According to PBEsol, the (11-20) facet of rhombohedral ScAlO3 in R3c, #161 (7.6 Å film) has an ionization potential of 6.60 eV.
According to PBE, the (11-20) facet of hexagonal TaWN2 in P-6m2, #187 (7.3 Å film) has an electron work function of 4.52 eV.
According to PBE, monoclinic InGaBAl3N6 in Cm, #8 (remark: doubtful: the cells may differ in a second way, such as a distortion that only some of them made, so their differences needn't come from the stated change) has a mean separation ⟨d⟩ between boron and its 4 closest neighbors of 1.706 Å.
At the PET-MAD-S 1.6 (machine-learned potential) level, the neutral Mo(P) defect in hexagonal NiMoP2 in P6_3/mmc, #194 (32-atom cell, from the pure elements) shows a ΔEf of 3.27 eV.
According to SevenNet-l3i5 (machine-learned potential), the (111) facet of vacancy-ordered double perovskite Cs2TeCl6 in Fm-3m, #225 (6.0 Å film) has a surface energy per unit area of 0.03 J/m².
At the rev-vdW-DF2 level, rhombohedral Ge4SeS3 in R3m, #160 shows a conduction-band effective mass of 0.37 m0.
According to revPBE, the neutral V(Sc) defect (site 1 of 2) in trigonal ScInN2 in P-3m1, #164 (36-atom cell) (remark: doubtful) has a cell spin magnetic moment of 1 μ_B.
According to Stillinger-Weber (force field), rhombohedral HgZn4S3Te2 in R3m, #160 has a V/N of 24.0 Å³/atom.
According to PBE, the neutral As(i) defect in monoclinic GaAl4P3As2 in Cm, #8 (30-atom cell) (remark: doubtful) has a calculated width of the largest electronic gap close to EF of 0.306 eV.
According to r2SCAN, In substituting for Mg in spinel MgGa2O4 in Fd-3m (1 in 4) (remark: doubtful: it includes the strain energy of another functional's geometry) has a ΔE_sub of 4.74 eV.
At the PET-OMAD-S (machine-learned potential) level, trigonal Y2InGa3N6 in P31m, #157 shows a G_Hill of 42.42 GPa, an E_VRH of 115.4 GPa, a highest Γ-point phonon frequency of the simulation cell of 645.5 cm-1, an energy of mixing ΔE_mix (reference states: InGaN2 and YGaN2, both in space group P3m1) of 2.560 meV per atom, a Hill-averaged Poisson ratio of 0.360 and a polycrystalline longitudinal sound velocity of 5.827 km/s.
According to HSE06, a two-dimensional crystal of 3R-MoSSe in R3m, #160 (1 layer) has a calculated smallest direct gap of 2.055 eV.
At the PBE level, the (10-10) facet of rhombohedral PtAu in R-3m, #166 (5.8 Å film) shows an electron work function of 5.49 eV.
According to EAM (force field), orthorhombic Ta2Mo in Fmmm, #69 has a G_Hill of 81.37 GPa, an E_VRH of 216.9 GPa, a Hill-averaged Poisson ratio of 0.333, a polycrystalline longitudinal sound velocity of 4.677 km/s, a shear sound speed (polycrystalline) of 2.341 km/s and a Debye temperature from elastic constants of 303.7 K.
At the PET-OMat-S (machine-learned potential) level, ScVSi4 in F222 shows a V/N of 14.5 Å³/atom.
At the PBE level, the (110) facet of tetragonal MnNi2 in I4/mmm, #139 (3.7 Å film) shows a surface energy per unit area of 1.89 J/m².